Computed values

At the PW6B95-D3(BJ)//ωB97X-D3(BJ) level, the homogeneous gas-phase protolytic reaction between TiH2Br2 and H2 producing TiH3Br and HBr (remark: the same calculation in ωB97M-V missed its lab check on transition metals' reaction enthalpies) shows an enthalpy change of the reaction at 298 K of 200.0 kJ mol⁻¹.
At the r²SCAN level, Bi on Si's site next to C on Si's site in diamond cubic Si in Fd-3m (net spin 0 μB at charge +1 and 1 μB at charge 0) (remark: from an extrapolated curve; such barriers missed their lab check, and real ones can be far lower) shows a classical electron-capture energy barrier from the crossing of the configuration-coordinate curves, initial charge +1 of 0.10 eV and a classical activation energy for hole capture at charge 0, from the CC diagram of 0.03 eV.
According to r²SCAN, an H atom (neighbours Ga at 1.67 Å (which has 4 O); nearest O at 2.43 and 2.56 Å) at an O vacancy holding one H (charge 0; as H on metal; the missing O was bonded to 1 In, 2 Ga and 1 Zn; nearest metals Ga at 1.9 Å, Zn at 2.1 Å, Ga at 2.5 Å, In at 2.7 Å and Ga at 3.3 Å) in amorphous indium gallium zinc oxide with an atomic ratio of In:Ga:Zn = 2:3:1 (remark: a learned potential made the glass; it may ionize in a larger cell; this form is never the stable one in HSE06) has a s-projected atomic spin population (PAW sphere) of 0.007 electrons.
According to RPBE//r²SCAN+rVV10, the reaction Ca* + 2 Htfac(g) → Ca vacancy holding 2 H + Ca(tfac)2(g) (tfac = trifluoroacetylacetonate) at a top Ca atom (originally bonded to 5 O) on adsorbate-free CaO(100) (periodic surface cell, 1.37 nm² in area) (remark: r2SCAN+rVV10 missed its lab check on which materials etch) has an overall reaction energy, normalised to the number of atoms removed of -0.99 eV.
According to ωB97X-D3(BJ), the pre-reaction complex of the gas-phase insertion SnCl2 + SiF2 → Sn(SiClF2)Cl (spin-zero state) has a distance between the Sn and Cl atoms whose bond is broken in the reaction of 2.52 Å, a Sn–Cl Mayer BO (bond cleaved in the reaction) of 0.60, a r(Sn–Si) for the bond made in the reaction of 3.31 Å, a Mayer bond order of the Sn–Si bond formed in the reaction of 0.04, a r(Si–Cl) for the bond made in the reaction of 2.46 Å and a Mayer bond order of the Si–Cl bond formed in the reaction of 0.54.
According to rev-vdW-DF2, MoF6 on Si-terminated Mo3Si(110) with 14.8 H atoms per nm² preadsorbed (slab area 1.35 × 10⁻¹⁴ cm² per cell) has a minimum bond length from adsorbed-species fluorine to surface molybdenum of 2.21 Å, a minimum bond length from adsorbed-species fluorine to surface silicon of 1.75 Å and a r_max(Mo–F), adsorbate-internal bonds of 2.19 Å.
According to ωB97M-V/SMD//B3LYP-D4, the aqueous oxidation of the Ge-H bond of GeH2(SiH3)-H (a cluster model of SiGe) by H2O2 with F⁻ (3 further explicit waters, etchant at 1 mol/L, its parts already together, one-step oxidation) (remark: this method missed its lab check) has a ΔG of the reactant complex vs. separated reactants (25 °C) of 24.9 kJ mol⁻¹ and a relative Gibbs energy of the post-reaction complex (25 °C, separated reactants as zero) of -345.2 kJ mol⁻¹.
At the r²SCAN level, C on Si's site next to Ti on Si's site in β-Si3N4 in P63/m (net spin 0 μB at charge -2 and 1 μB at charge -3, in a metastable form at charge -3) (remark: the spin is unsure; such values missed their lab check) shows a Franck–Condon shift dFC in charge state -2, from the geometry of charge state -3 of 0.72 eV, a Huang-Rhys parameter for charge state -2, from the relaxed geometry of charge state -3 of 13, an energy of the effective phonon mode at charge -2, 1D configuration coordinate for the -2/-3 transition of 44 meV, a Franck–Condon shift dFC in charge state -3, from the geometry of charge state -2 of 0.70 eV, a Huang-Rhys parameter for charge state -3, from the relaxed geometry of charge state -2 of 13 and an energy of the effective phonon mode at charge -3, 1D configuration coordinate for the -2/-3 transition of 43 meV.
At the HSE06 + transition-state theory with r²SCAN prefactors level, interstitial H in amorphous In-Ge oxide (In:Ge = 5:1) (155-atom sample no. 5) (remark: a learned potential made the glass; the activation energy is too high, to judge by measurements on In-Ga-Zn oxides) shows an Ea of defect diffusion in charge state +1, 100–400 °C of 1.15 eV and a log10 of the diffusion pre-exponential factor D0 in cm²/s, charge state +1, 100 to 400 °C of -2.2.
At the r²SCAN ΔSCF level, a Zn atom (neighbours O at 1.83, 1.85 and 2.01 Å; nearest metal In at 2.82 Å; 3.11 Å from the defect) at interstitial H (charge +1; as a hydroxyl; nearest metals Zn at 2.5 Å, In at 2.6 Å, In at 2.7 Å, In at 3.1 Å and Zn at 3.1 Å) in amorphous In-Zn oxide (In:Zn = 2:1) (remark: not checked against measurements; a learned potential made the glass; includes a lasting rearrangement of the glass; without the cell's charged background, about 0.2 eV higher per unit of positive charge) shows a Zn 2p core-level shift (CLS) from the mean Zn binding energy in the pristine film of 0.73 eV.
According to RPBE on r²SCAN geometries, vacancy-assisted Y migration in OsAl in Pm-3m (Os-site species + V_Os pair, chemical-potential range cut off by elemental precipitation or spontaneous vacancies, stability against other compounds not imposed) (remark: the same calculation in r2SCAN missed its lab check; an upper bound; diffusion in real samples may be far faster) has an activation energy of diffusion with equilibrium vacancies, Os-rich of 3.69 eV and an activation energy of diffusion with equilibrium vacancies, Al-rich of 2.96 eV.
According to r²SCAN+rVV10, HfS2 in P-3m1 (1T polytype, in tension along [2-1-10], other stresses relaxed) (remark: this method missed its lab check; in r2SCAN+rVV10 an instability sets in before the peak) has a theoretical tensile strength, taken at the first true-stress peak of 20.4 GPa and an ideal strength to Young's modulus ratio of 0.140.
According to PBE0-D3(BJ)//ωB97X-D3(BJ), the homogeneous gas-phase protolytic reaction between SiF(CH3)3 and HF producing SiF2(CH3)2 and CH4 has an enthalpy change of the reaction at 298 K of -149.3 kJ mol⁻¹.
According to r²SCAN+rVV10, the clean (111) surface of Cu2O following HBr adsorption to a coverage of 0.8 molecules/nm² (periodic surface cell, 1.24 nm² in area) (remark: a rebuilt layer, which a real surface needn't reach; its electronic state is in doubt) has a mean Bader charge before the modification, lifted surface Cu bonded to 1 Br of the added atoms of 0.65 e, a post-modification mean Bader charge, lifted surface Cu bonded to 1 added Br of 0.54 e, a mean length of the intact back bonds to Cu, O before the modification (lifted surface Cu bonded to 1 Br of the added atoms) of 2.088 Å and a mean length of the intact back bonds to Cu, O after the modification (lifted surface Cu bonded to 1 Br of the added atoms) of 2.236 Å.
According to r²SCAN, an O atom (neighbours Zn at 1.89 Å (which has 3 O), Zn at 1.95 Å (4 O), Zn at 1.97 Å (5 O), In at 2.14 Å (5 O); 2.17 Å from the defect) at an O vacancy (charge 0; the missing O was bonded to 1 In and 3 Zn; nearest metals In at 1.7 Å, Zn at 1.8 Å, Zn at 2.1 Å, Zn at 2.5 Å and In at 3.3 Å) in amorphous oxide of In and Zn in the atomic ratio 1:3 (remark: such values missed their lab check; a learned potential made the glass; it may ionize in a larger cell) has a ¹⁷O quadrupolar coupling constant C_Q of -2.04 MHz and a quadrupolar asymmetry parameter ηQ of 0.45.
At the r²SCAN with semicore states level, a Zn atom (bonded to 3 O at 1.81 to 2.02 Å) in amorphous indium gallium zinc oxide with an atomic ratio of In:Ga:Zn = 2:1:3 (pristine, quenched model 5) (remark: such values missed their lab check; a learned potential made the glass) shows a ⁶⁷Zn quadrupole coupling constant (C_Q) of 53.1 MHz.